First-principles data

## orthorhombic TiTaPt2Al4 (Pmm2), neutral C at an interstitial site, supercell of 32 atoms
r2SCAN meta-GGA results
greatest distance moved by any host atom: 0.238 Å

## B-niobium pentoxide, Ge-on-O substitution (next to 3 Nb), 1 of 20 replaced
HSE06 hybrid DFT results
calculated largest E_g near the Fermi energy: 2.405 eV
calculated energy separation between the highest filled and lowest empty states: 1.091 eV
observed: undoped Nb2O5 (phase not stated): band gap = 3.4 eV (approximate)

## rhombohedral Ga3AlAs3Sb (R3m), (11-20)-oriented surface, t_film = 4.1 Å
HSEsol results
ionization energy: 5.68 eV

## orthorhombic KNaCu2S2 (Imm2)
GGA-PBEsol results
formation energy from the elements: -0.68 eV/atom

## tetragonal Mg2AgAlS4 (I-42m)
HSE12s results
calculated energy band gap: 3.63 eV

## Sc5SnBi4 (I4/m), (110) surface, 6.6 Å film
HSE06 hybrid DFT results
remark: doubtful: it includes the strain energy of another functional's geometry
surface energy: 0.82 J/m^2

## FeCo6Pd (P3m1), (11-20) surface, 6.3 Å film
HSE12 results
remark: doubtful: it includes the strain energy of another functional's geometry
surface energy: 1.40 J/m^2

## monoclinic Ti5In6 (C2/m), vanadium-on-Ti substitution (site 2 of 3), 1 of 15 replaced
GGA-PBEsol results
electronic density of states near the Fermi level (within about 0.4 eV): 0.879 states/eV per atom
spin polarization near the Fermi level: 5.87 %